beta-TeO3, (10-10)-oriented surface, 5.7 Å film by r²SCAN -> electron affinity 7.51 eV
monoclinic Li2NbO3 (space group C2/m, #12), (010)-oriented surface, 4.4 Å film by HSE12+SOC -> electron affinity 1.76 eV
In4TeSe2S, 2D form by HSE06 -> electron affinity 4.14 eV
SrBiSe2F (space group P4/nmm), sheet, 1 layer by vdW-DF-C09 -> electron affinity 4.64 eV
rhombohedral Na2Li2SrP2 (space group R-3m, #166), (11-20)-oriented surface, 6.6 Å film by HSE06 -> electron affinity 2.57 eV
tetragonal Ga2AlNP2 (space group I-4m2, #119), (100)-oriented surface, 7.3 Å film by SOGGA -> electron affinity 4.46 eV
tetragonal K2CdGeO4 (space group I-4, #82), (100)-oriented surface, 5.9 Å film by r²SCAN -> electron affinity 1.81 eV
tetragonal Cs3H2F (space group I4/mmm, #139), (100)-oriented surface, 8.7 Å film by HSE06 -> electron affinity 0.72 eV
CaIr2O6 (space group P-31m), (10-11) surface, 9.9 Å film by MVS (remark: doubtful) -> electron affinity 5.42 eV
monoclinic Pb3SnSe2Te2 (space group Cm, #8), (010)-oriented surface, 11.0 Å film by TM -> electron affinity 3.91 eV
rhombohedral CuSiAsS (space group R3m, #160), (11-20)-oriented surface, 7.5 Å film by v2-sregTM -> electron affinity 4.71 eV
tetragonal Au2ZnAt4 (space group I-42m, #121), (101)-oriented surface, 11.4 Å film by GGA-PBEsol -> electron affinity 4.13 eV
monoclinic In2Ga2SSe3 (space group Pm, #6), 2D form, 1 layer by PBEsol+D3(BJ) (remark: doubtful) -> electron affinity 4.25 eV
In8TeS2Se5 (space group Pm), sheet, 2 layers by HSE06+D3 (remark: doubtful) -> electron affinity 4.14 eV
monoclinic SrAl2TiO6 (space group C2/c, #15), (001)-oriented surface, 8.3 Å film by TM -> electron affinity 3.29 eV
LuVO3 (space group Pnma), (100) surface, 5.5 Å film by HSEsol (remark: doubtful: this k-mesh is coarse for a metal) -> electron affinity 2.60 eV
Fr2Se, thin (110)-oriented layer, about 15 Å thick, with K for the outermost Fr by r²SCAN -> electron affinity 2.20 eV
HfSTe (space group P3m1), sheet, 1 layer by HSE12s (remark: doubtful) -> electron affinity 4.52 eV
trigonal Cd6SSe5 (space group P31m, #157), (10-10)-oriented surface, 19.2 Å film by HSE12s -> electron affinity 4.34 eV
MoO2Cl2, N atom occupying an O lattice site (site 2 of 2) in a sheet, 12.5% N by GGA-PBEsol -> electron affinity 7.45 eV
rhombohedral In4P3As (space group R3m, #160), (11-20)-oriented surface, 8.4 Å film by r2SCAN+D4 -> electron affinity 3.87 eV
monoclinic Mo2SSeTe2 (space group Cm, #8), 2D form, 2 layers by rVV10 (remark: doubtful) -> electron affinity 4.29 eV
orthorhombic CdZnS2 (space group Pmc21, #26), (110)-oriented surface, 6.8 Å film by HISS -> electron affinity 3.53 eV
monoclinic AlB3N2P2 (space group Cm, #8), 2D form, 1 layer by LDA (remark: doubtful) -> electron affinity 3.93 eV
Fr2RbSb (space group P63/mmc), (0001) surface, 18.0 Å film by HISS (remark: doubtful: this k-mesh is coarse for a metal) -> electron affinity 1.53 eV
hexagonal CaAuSb (space group P63mc, #186), (11-20)-oriented surface, 9.3 Å film by HSE06 -> electron affinity 3.24 eV
orthorhombic MgHg4SeTe4 (space group Imm2, #44), (100)-oriented surface, 9.1 Å film by AM05 -> electron affinity 4.07 eV
orthorhombic LaS2, (100)-oriented surface, 12.1 Å film by r²SCAN -> electron affinity 3.45 eV
cristobalite-type GeO2 (space group P41212, #92), (100)-oriented surface, 10.0 Å film by r²SCAN -> electron affinity 4.60 eV
tetragonal BaCrO4 (space group I41/amd, #141), (110)-oriented surface, 11.1 Å film by r²SCAN -> electron affinity 4.51 eV
monoclinic InGaSe3 (space group P21/m, #11), 2D form, 1 layer by HSE12 (remark: doubtful) -> electron affinity 4.31 eV
tetragonal Li2O (space group P42/mnm, #136), (001)-oriented surface, 13.8 Å film by r²SCAN -> electron affinity 1.42 eV